Simulation summary

compound & symmetry & case & theory & calculated smallest direct gap [eV] \\
\hline
ordered NaCl$_{0.5}$Br$_{0.5}$ & R$\bar{3}$m & (10$\bar{1}$0) biaxial strain, ε = +1% & GGA-PBEsol & 3.957 \\